{"formula": "Cs5AuO2Se", "sg": "P4/mmm, #123", "xc": "r2SCAN meta-GGA", "elastic constant C33 [GPa]": 48.87, "elastic constant C44 [GPa]": 5.86, "Poisson's ratio (Hill average)": 0.325, "longitudinal speed of sound in a polycrystal [km/s]": 2.628, "transverse speed of sound in a polycrystal [km/s]": 1.338, "elastic Debye temperature [K]": 133.1}
{"formula": "CoCu3Al6", "sg": "P3m1", "xc": "DFT (PBEsol)", "elastic constant C33 [GPa]": 294.6, "elastic constant C44 [GPa]": 82.59, "Poisson's ratio (Hill average)": 0.223, "longitudinal speed of sound in a polycrystal [km/s]": 7.008, "transverse speed of sound in a polycrystal [km/s]": 4.183, "elastic Debye temperature [K]": 570.2}
{"formula": "Pt4Ag3Sn", "sg": "I4/mmm, #139", "xc": "DFT (PBEsol)", "elastic constant C33 [GPa]": 225.2, "elastic constant C44 [GPa]": 75.50, "Poisson's ratio (Hill average)": 0.370, "longitudinal speed of sound in a polycrystal [km/s]": 4.063, "transverse speed of sound in a polycrystal [km/s]": 1.847, "elastic Debye temperature [K]": 245.6}
{"formula": "Sc4Sb2PSe", "sg": "P4/mmm, #123", "xc": "HSE06 hybrid DFT", "elastic constant C33 [GPa]": 187.5, "elastic constant C44 [GPa]": 40.03, "Poisson's ratio (Hill average)": 0.237, "longitudinal speed of sound in a polycrystal [km/s]": 5.563, "transverse speed of sound in a polycrystal [km/s]": 3.267, "elastic Debye temperature [K]": 382.4}
{"formula": "PoAsBr", "sg": "P3m1, #156", "xc": "r²SCAN+D3(BJ)", "elastic constant C33 [GPa]": 47.68, "elastic constant C44 [GPa]": 22.98, "Poisson's ratio (Hill average)": 0.264}
{"formula": "CuTi2Sb3", "sg": "P-4m2, #115", "xc": "r2SCAN meta-GGA", "elastic constant C33 [GPa]": 170.3, "elastic constant C44 [GPa]": 46.12, "Poisson's ratio (Hill average)": 0.269, "longitudinal speed of sound in a polycrystal [km/s]": 4.859, "transverse speed of sound in a polycrystal [km/s]": 2.733, "elastic Debye temperature [K]": 334.9}
{"formula": "Ni2Se3", "sg": "R-3m, #166", "xc": "rVV10", "elastic constant C33 [GPa]": 85.17, "elastic constant C44 [GPa]": 24.25, "Poisson's ratio (Hill average)": 0.330, "longitudinal speed of sound in a polycrystal [km/s]": 3.996, "transverse speed of sound in a polycrystal [km/s]": 2.012, "elastic Debye temperature [K]": 256.2}
{"formula": "Sc3Zn4Si2", "sg": "P-62m, #189", "xc": "r2SCAN meta-GGA", "elastic constant C33 [GPa]": 185.7, "elastic constant C44 [GPa]": 96.56, "Poisson's ratio (Hill average)": 0.195, "longitudinal speed of sound in a polycrystal [km/s]": 6.370, "transverse speed of sound in a polycrystal [km/s]": 3.921, "elastic Debye temperature [K]": 506.8}
{"formula": "NaLi2AcBi2", "sg": "P-3m1, #164", "case": "on the lattice of NaLi2AcSb2", "xc": "DFT (PBEsol)", "elastic constant C33 [GPa]": 78.41, "elastic constant C44 [GPa]": 36.03, "Poisson's ratio (Hill average)": 0.213, "longitudinal speed of sound in a polycrystal [km/s]": 3.429, "transverse speed of sound in a polycrystal [km/s]": 2.070, "elastic Debye temperature [K]": 232.5}
{"formula": "Ba2CaS3", "sg": "P-3m1", "xc": "r2SCAN meta-GGA", "elastic constant C33 [GPa]": 83.07, "elastic constant C44 [GPa]": 37.19, "Poisson's ratio (Hill average)": 0.254, "longitudinal speed of sound in a polycrystal [km/s]": 4.763, "transverse speed of sound in a polycrystal [km/s]": 2.735, "elastic Debye temperature [K]": 292.4}
{"formula": "Al2CuAgO4", "sg": "P-6m2", "xc": "r2SCAN meta-GGA", "elastic constant C33 [GPa]": 549.5, "elastic constant C44 [GPa]": 23.91, "Poisson's ratio (Hill average)": 0.326}
{"formula": "RhCu2Al3", "sg": "P-3m1, #164", "xc": "r2SCAN meta-GGA", "elastic constant C33 [GPa]": 321.7, "elastic constant C44 [GPa]": 59.11, "Poisson's ratio (Hill average)": 0.310, "longitudinal speed of sound in a polycrystal [km/s]": 6.225, "transverse speed of sound in a polycrystal [km/s]": 3.269, "elastic Debye temperature [K]": 462.5}
{"formula": "Ta7Ru", "sg": "I4/mmm, #139", "xc": "DFT (PBEsol)", "elastic constant C33 [GPa]": 329.4, "elastic constant C44 [GPa]": 74.17, "Poisson's ratio (Hill average)": 0.346, "longitudinal speed of sound in a polycrystal [km/s]": 4.423, "transverse speed of sound in a polycrystal [km/s]": 2.148, "elastic Debye temperature [K]": 279.5}
{"formula": "Mo2WGe2", "sg": "P4/mbm", "xc": "r2SCAN meta-GGA", "elastic constant C33 [GPa]": 297.1, "elastic constant C44 [GPa]": 131.1, "Poisson's ratio (Hill average)": 0.361, "longitudinal speed of sound in a polycrystal [km/s]": 5.314, "transverse speed of sound in a polycrystal [km/s]": 2.481, "elastic Debye temperature [K]": 335.9}
{"formula": "Pt5GeP", "sg": "P4/mmm", "xc": "GAM", "elastic constant C33 [GPa]": 296.5, "elastic constant C44 [GPa]": 55.09, "Poisson's ratio (Hill average)": 0.341, "longitudinal speed of sound in a polycrystal [km/s]": 4.125, "transverse speed of sound in a polycrystal [km/s]": 2.026, "elastic Debye temperature [K]": 273.0}
{"formula": "SnS2", "sg": "R-3m, #166", "xc": "r²SCAN+D3(BJ)", "elastic constant C33 [GPa]": 29.66, "elastic constant C44 [GPa]": 8.74, "Poisson's ratio (Hill average)": 0.239}